{"compound": "otherwise Cl-covered Si(001)-2×1", "system": "reaction PCl3(g) → PCl2* + Cl* (dissociative adsorption) at the two atoms of one dimer (bare Si and bare Si), 2.36 nm² cell", "method": "rev-vdW-DF2//r2SCAN+rVV10", "remark": "r2SCAN+rVV10 missed its lab check on barriers", "activation energy from the adsorbed state [eV]": -0.05, "ΔETS (vs. separated reactants) [eV]": -0.84, "reverse barrier [eV]": 1.76, "maximum cumulative rise in energy from any state to a later one on the reaction profile, net of any dips [eV]": 0.00}
{"compound": "methylated a-SiO2 slab modeling SiOCH, bearing 2.8 Si-CH3 groups and 1.4 OH groups per nm²", "system": "reaction O-H* + HfCp(NMe2)3 → O-Hf(C5H5)(NMe2)2* + HNMe2 (HfCp(NMe2)3 = (cyclopentadienyl)tris(dimethylamido)hafnium), 1.45 nm² periodic slab model", "method": "rev-vdW-DF2//r2SCAN+rVV10", "remark": "r2SCAN+rVV10 missed its lab check on barriers; one patch of a glass that a learned potential made; the slab may have a lower form", "activation barrier from the adsorbed state [eV]": 0.12, "saddle-point energy relative to the isolated reactants [eV]": -0.80}
{"compound": "Si0.5Ge0.5(100)-(2×1), with one H on each dimer atom", "system": "etch step (*Ge)(*GeH)(*Si)SiH + HF(g) → (*Ge)(*GeH)(*Si)SiF + H2(g) (HF replacing H), at a site where one Si atom starts bonded to H at 1.49, Si at 2.36, Ge at 2.40, Ge at 2.45 Å, 1.22 nm² cell", "method": "rev-vdW-DF2//r2SCAN+rVV10", "remark": "r2SCAN+rVV10 missed its lab check on barriers; one random arrangement of the alloy", "activation energy from the adsorbed state [eV]": 1.21, "ΔETS (relative to the separated reactants) [eV]": 1.02, "Ea,rev (from the adsorbed products) [eV]": 2.07, "highest overall barrier between any state and a later state, with the desorption step counted [eV]": 1.21}